Computed values

Within vdW-DF, the (11-20) surface of TaWN (space group P3m1) (6.1 Å film) is found to have an electronic DOS in a window of about ±0.2 eV centered on the Fermi energy of 0.496 states/eV per atom.
Sn3Cd4GeAs8 (space group I-4m2) was studied in PET-OMAD-S (machine-learned potential), where its E_form equals -0.05 eV per atom.